[transition-state theory on HSE06-D3(BJ)//r2SCAN+rVV10] amorphous SiO2 with 4.1 OH per nm², reaction MeSO3H → O3SMe* + H* (by O-H scission, opening one of the surface's Si-O bonds; MeSO3H = methanesulfonic acid), 1.45 nm² cell, gas at 10 Pa (remark: r2SCAN+rVV10 missed its lab check on sticking probabilities; a lower path may exist; one patch of a glass that a learned potential made; the slab has a lower form; with estimated vibrations): log10 of the rate constant of the reaction from the adsorbed state in s⁻¹ (250 °C) = -1.7
[r2SCAN meta-GGA] Al replacing Si at the (211) twin in C11b-structured WSi2, most stable site, one solute atom per 0.85 nm²: shortest Al-Si distance from the solute = 2.55 Å, shortest Al-W distance from the solute = 2.69 Å, Bader charge of the Al solute = 1.97 e, Voronoi volume of the Al solute = 15.5 Å³
[r2SCAN meta-GGA] β-silicon nitride (P63/m), B dopant on a Si site next to a P dopant on a Si site, in its lowest form at each charge (remark: not checked against measurements): lowest principal value of the elastic dipole (positive if it expands the crystal) (charge 0) = -16.8 eV, middle principal value of the elastic dipole (positive if it expands the crystal) (charge 0) = -15.8 eV, highest principal value of the elastic dipole (positive if it expands the crystal) (charge 0) = -15.0 eV
[HISS] an N vacancy near the interface of Si3N4 on the polar faces of GaN, 5.5 Å into the amorphous Si3N4 from interface 1, the Ga face, (0001), of GaN against Si3N4, at a site bonded to 3 Si, Fermi level at the VBM of GaN, against N2 molecules (remark: one site in one model; includes a wider rearrangement of the stack; the defect moves or rebonds away from this site; not converged with the cell's size; not checked against measurements): formation energy (charge -1) = 5.22 eV
[HSE06 ΔSCF on r2SCAN geometries] wurtzite aluminum nitride, Ir dopant on an Al site, charge +2, atom: Al with 4 N at 1.86 to 1.95 Å, 3.0 Å from the defect (remark: such values missed their lab check, which had only other elements): core-level Al 2p binding-energy shift (relative to the perfect crystal) = 1.07 eV
[r2SCAN meta-GGA] added Na atom in a-SiOCN (11% H), charge +1, mean over cells' lowest sites (remark: this method missed its lab check; the glass is a bond-switching model): distance from Na to its nearest atom = 2.42 Å
[r2SCAN + Boltzmann transport with electron-phonon scattering] CsCl-type LaIn (Pm-3m) (remark: this method missed its lab check on Hall coefficients for a constant mean free path; the lattice has imaginary phonons at 295 K in one or more functionals): ordinary weak-field Hall coefficient at 295 K (negative if electron-like) = -8.81 ×10⁻¹⁰ m³/C, phonon-limited Hall mobility at 295 K = 17 cm²/(V s)
[r2SCAN on r2SCAN+rVV10 geometries] amorphous ZrSiO4, reaction Zr-O + H2O → Zr-OH + H-O of one molecule with one Zr-O bond, at one 1.99 Å bond picked as typical, with the attacked Zr bonded to 8 O, and the leaving O to 1 Si and 1 Zr at an angle of 160° to the bond (remark: the same calculation in r2SCAN+rVV10 missed its lab check on reaction energies; a learned potential made the glass; other bonds change too; the search is unsure in glasses with a metal; the attacked bond doesn't fully break): reaction energy (from the free gas and the empty glass, negative if favourable) = 1.04 eV
[r2SCAN+rVV10] BCl3 adsorbed on bare β-Mo2N(001), coverage 0.69 per nm², reacted: split into B (on Mo) and 3 × Cl (on Mo), 3 B-Cl bonds opened (remark: this method missed its lab check; the surface is metastable, as it has a lower form; other products may be lower): reactive adsorption energy from the gas (negative if exothermic) = -5.75 eV
[r2SCAN+rVV10] 5-layer stack of WS2 in AbA CaC AbA BaB AbA stacking, sites lettered from the bottom, anions in capitals (remark: not checked against measurements): interlayer binding energy (per interface) = 22.52 meV/Å², electrostatic potential step (vacuum above minus below) = -1.0 mV, out-of-plane 2D polarization (positive upward) = -0.009 pC/m
[LC-ωPBE] Si dangling bond backed by three Si atoms near the interface of SiO2 on Si0.75Ge0.25(001) under strain to Si, 0.8 Å into the Si0.75Ge0.25 from interface 2, total charge 0, reaction: Si• + NH3 → Si-NH2 + H (remark: one path at one site in one model; the bonds that change differ from those named; the released atom ends up bonded, not free; not checked against measurements): forward barrier = 1.65 eV
[r2SCAN+rVV10] single Pd atom on bicrystalline freestanding monolayer h-BN, 21.8° tilt boundary, 5-7 ring structure with B-B bonds, where it lands from above (remark: this method missed its lab check): height above the sheet's mid-plane = 2.15 Å
[DD-RSH-CAM] A-lanthanum oxide, vanadium dopant on a La site: distance from the V atom to its nearest neighbour, O (charge -4) = 2.09 Å, displacement of the V atom from the lattice site (charge -4) = 0.63 Å
[ωB97M-V with measured sublimation enthalpies] reaction Ru(PhEt)(chd)(g) + 5 CH3CH2OH(g) → Ru(s) + 5 CH3CHO(g) + 7 C2H4(g), PhEt: ethylbenzene, chd: 1,3-cyclohexadiene (remark: this method missed its lab check): reaction enthalpy at 298 K = 5.01 eV
[HSEsol] argutite (germanium dioxide), Y dopant on a Ge site, in its lowest form at each charge (remark: not checked against measurements): transition level above valence band (+1/0) = 0.03 eV, pressure coefficient of the transition level's height above the valence band (+1/0) = -5 meV/GPa, pressure coefficient of the transition level's depth below the conduction band (+1/0) = 56 meV/GPa
[ωB97M(2)//PBE0-D3(BJ)] the gas-phase reaction TiCl2(OH)2 → TiCl2(OH) + OH (remark: not checked against measurements): bond dissociation enthalpy at 298 K = 429.7 kJ/mol
[PBE0-D3(BJ)//ωB97X-D3(BJ)] gas-phase ion-pair formation e⁻ + SnMe2(OMe) → SnMe(OMe)⁺ + CH3⁻ + e⁻ (remark: not checked against measurements): thermochemical threshold energy at 0 K = 9.30 eV
[transition-state theory on HSE06-D3(BJ)//r2SCAN+rVV10] H-terminated Si(100)-(2×1), one H per surface dimer atom, reaction Si-H* + Mo(NMe2)4 → Si-NMe2* + MoH(NMe2)3 (Mo(NMe2)4 = tetrakis(dimethylamido)molybdenum), 1.18 nm² cell, gas at 10 Pa (remark: r2SCAN+rVV10 missed its lab check on sticking probabilities; an electron probably moves on adsorption; from a constrained structure, not a true saddle; with estimated vibrations): log10 of the rate constant of the reaction from the adsorbed state in s⁻¹ (250 °C) = 1.7
[r2SCAN with half a core hole] a-InGaZnO (In:Ga:Zn = 10:1:1), O atom (of a hydroxyl; neighbours Zn at 2.12 Å (which has 4 O), In at 2.19 Å (5 O), In at 2.20 Å (6 O); H at 0.982 Å; 0.98 Å from the defect) at interstitial H (charge +1; as a hydroxyl; nearest metals In at 2.5 Å, In at 2.6 Å, Zn at 2.8 Å, In at 3.1 Å and Ga at 3.3 Å), 1 eV broadening, energy scale calibrated to ZnO's measured peak (remark: not checked against measurements; a learned potential made the glass): peak cross-section of the O K-edge absorption (1st of 3 peaks) = 0.95 Mb, peak cross-section of the O K-edge absorption (2nd of 3 peaks) = 1.24 Mb, peak cross-section of the O K-edge absorption (3rd of 3 peaks) = 1.15 Mb
[r2SCAN+rVV10 with PBEsol's Born charges and ε∞] cell of 16 MgO formula units in the NaCl structure with 2 Be substituting for Mg, one quasi-random cell, (111) film at 0% biaxial strain, space group Cm, pseudocubic axes a ≤ b ≤ c, single domain at 0 K and fixed strain (remark: this method missed its lab check; r2SCAN+rVV10 misses the rise in permittivity seen in real (Be,Mg)O films): lowest principal static permittivity = 9.14, middle principal static permittivity = 9.75, highest principal static permittivity = 10.2
[B2GP-PLYP-D3(BJ)//ωB97X-D3(BJ)] gas-phase reaction e + CuFCl → CuCl + F⁺ + 2e (remark: not checked against measurements): thermochemical threshold energy at 0 K = 20.21 eV
[r2SCAN+rVV10 on rescaled PBEsol geometries] Pt (Fm-3m), A step (close-packed, with a square microfacet) on the (111) surface, unreconstructed, one layer high, from the vicinal (557) surface with terraces 13.6 Å wide (remark: this method missed its lab check; run without spin, though a magnetic state lies lower): step formation energy per period = 350 meV, step formation energy per length = 125.7 meV/Å
[RPBE//PBE0-D3(BJ)] gas-phase reaction Ru(CH3)Cp(CO)2 → Ru(CH3)(CO)2 + Cp (remark: not checked against measurements): reaction enthalpy at 298 K = 338.8 kJ/mol
[harmonic transition-state theory on rev-vdW-DF2] H atom transfer from adsorbed CH3C to the Si-terminated C54-TiSi2(111) surface, leaving CH2C* (remark: this method missed its lab check on barriers): log10 of the forward rate constant in s⁻¹ (200 °C) = 6.4, log10 of the forward rate constant in s⁻¹ (300 °C) = 7.4, log10 of the forward rate constant in s⁻¹ (400 °C) = 8.1, log10 of the backward rate constant in s⁻¹ (300 °C, per site at unit coverages) = 9.1